Computed values

bare Si(100) slab with p(2×2) dimer buckling, Si atom (in Cl5Si2; bonded to 2 Cl and Si, and to Si of the surface) of reacted Si2Cl6 (split into Cl5Si2 (on Si) and Cl (on Si)), areal coverage of 0.85 per square nanometer by PBEsol ΔSCF on r2SCAN+rVV10 geometries (remark: its lab check passed, but had no case like this; other products may be lower) -> Si 2p3/2 binding energy (referenced to the vacuum level of the adsorbate-free surface, calibrated to one measured line) 106.60 eV, EB(Si 2p3/2) − EB(substrate Si 2p3/2) 2.26 eV
pristine RuAl(110), Si atom (in C5H16NSi2; bonded to N and 3 C) of reacted SiMe3(NHSiMe3) (split into C5H16NSi2 (on Ru) and CH3 (on Ru)), areal coverage of 1.00 per square nanometer by PBEsol ΔSCF on r2SCAN+rVV10 geometries (remark: its lab check passed, but had no case like this; other products may be lower) -> Si 2p3/2 core-level binding energy relative to EF (calibrated against one experimental peak) 100.77 eV
amorphous SiO2 with 4.1 OH per nm², Si atom (in C4H12NSi; bonded to 2 H and N, and to O of the surface) of the adsorbed product of the step O-H* + SiH2(NEt2)2 → O-SiH2(NEt2)* + HNEt2, coverage 0.69 per nm² by r2SCAN ΔSCF on r2SCAN+rVV10 geometries (remark: its lab check passed, but had no case like this; one small patch, and a learned potential made the glass; the surface is metastable, as it has a lower form; the product may have lower forms) -> Si 2p3/2 binding energy (referenced to the vacuum level of the adsorbate-free surface, calibrated to one measured line) 107.44 eV, EB(Si 2p3/2) − EB(substrate Si 2p3/2) -1.42 eV, initial-state contribution to the Si 2p3/2 core-level shift relative to the substrate peak -1.34 eV, final-state contribution to the Si 2p3/2 core-level shift relative to the substrate peak -0.08 eV
bare Pnma-NiSi(010) (shortest cell edge along b), surface Si atom (bonded to 4 Ni and Si, and to C of the adsorbate; 0.2 Å above the adsorbate-free surface's top heavy atom) beside reacted AlMe2Cl (split into CH3AlCl (on Ni and Si) and CH3 (on Si)), areal coverage of 0.89 per square nanometer by RPBE ΔSCF on r2SCAN+rVV10 geometries (remark: its lab check passed, but had no case like this; the thin slab distorts; the surface is metastable, as it has a lower form; other products may be lower) -> Si 2p3/2 core-level binding energy relative to EF (calibrated against one experimental peak) 99.32 eV, EB(Si 2p3/2) − EB(substrate Si 2p3/2) -0.35 eV
a-Si3N4 surface at coverages of 4.3 nm⁻² for NH2 and 4.3 nm⁻² for NH, surface Si atom (bonded to 3 N, and to F of the adsorbate; 1.3 Å below the adsorbate-free surface's top heavy atom) beside reacted MoF6 (split into F5Mo (on N) and F (on Si)), areal coverage of 0.86 per square nanometer by HSE06 ΔSCF on r2SCAN+rVV10 geometries (remark: its lab check passed, but had no case like this; one small patch, and a learned potential made the glass; the surface is metastable, as it has a lower form; other products may be lower) -> Si 2p3/2 binding energy (referenced to the vacuum level of the adsorbate-free surface, calibrated to one measured line) 106.32 eV, EB(Si 2p3/2) − EB(substrate Si 2p3/2) 1.05 eV
clean CoSi2(111) with the surface stacking sequence Si/Co/Si, surface Si atom (bonded to 2 Co and 2 Si, and to N of the adsorbate; level with the adsorbate-free surface's top heavy atom; one of 2 alike) beside intact adsorbed NH, areal coverage of 0.91 per square nanometer by r2SCAN ΔSCF on r2SCAN+rVV10 geometries (remark: its lab check passed, but had no case like this; a bond of the surface opens) -> Si 2p3/2 core-level binding energy relative to EF (calibrated against one experimental peak) 99.40 eV, EB(Si 2p3/2) − EB(substrate Si 2p3/2) 0.01 eV, initial-state contribution to the Si 2p3/2 core-level shift relative to the substrate peak 0.24 eV, final-state contribution to the Si 2p3/2 core-level shift relative to the substrate peak -0.23 eV
bare Ru(0001), Si atom (bonded to 3 Ru of the surface) of reacted SiH2I2 (split into Si (on Ru), 2 × H (on Ru) and 2 × I (on Ru)), coverage 0.99 per nm² by RPBE ΔSCF on r2SCAN+rVV10 geometries (remark: its lab check passed, but had no case like this; other products may be lower) -> Si 2p3/2 core-level binding energy relative to EF (calibrated against one experimental peak) 98.54 eV
H:Si0.5Ge0.5(100)-(2×1) with both atoms of every dimer singly H-terminated, surface Si atom (bonded to 2 Si and Ge, and to O of the adsorbate; 1.0 Å below the adsorbate-free surface's top heavy atom) beside reacted MoO2Cl2 (split into Cl2HMoO (with H from the slab, on Ge) and O (on Si)), areal coverage of 0.82 per square nanometer by r2SCAN ΔSCF on r2SCAN+rVV10 geometries (remark: its lab check passed, but had no case like this; one random arrangement of the alloy; other products may be lower) -> Si 2p3/2 binding energy (referenced to the vacuum level of the adsorbate-free surface, calibrated to one measured line) 104.65 eV, EB(Si 2p3/2) − EB(substrate Si 2p3/2) 0.69 eV, initial-state contribution to the Si 2p3/2 core-level shift relative to the substrate peak 0.24 eV, final-state contribution to the Si 2p3/2 core-level shift relative to the substrate peak 0.45 eV